tetragonal NaCuAl<sub>2</sub>Se<sub>4</sub> in #82 | PBEsol | second-order elastic constant C<sub>33</sub>: 61.32 GPa | second-order elastic constant C<sub>44</sub>: 19.42 GPa | Voigt-Reuss-Hill Poisson ratio ν<sub>VRH</sub>: 0.370 | polycrystalline P-wave velocity: 4.292 km/s | polycrystalline transverse sound velocity: 1.949 km/s | Debye temperature Θ<sub>D</sub> from the average sound velocity: 228.0 K
VTaC in R3m | mBEEF | N(E) within ~0.2 eV of E<sub>F</sub>: 0.725 states/eV per atom | average band velocity magnitude at E<sub>F</sub>: 2.742 10⁵ m/s | direction-averaged Drude plasma frequency: 3.327 eV | basal-plane Drude plasma energy ħω_p: 3.188 eV | Drude ħω_p (c-axis component): 3.589 eV | orientationally averaged ρλ figure of merit: 13.53 10⁻¹⁶ Ω m²